DFT results

At the r2SCAN level, Ca3LaIr (P4/mmm) shows a ΔE_f of -0.3 eV atom⁻¹. At the r2SCAN level, Sr9Pb3Cu6Sn6Sb2Se32 (No. 146) shows a volume of 28 A^3/atom.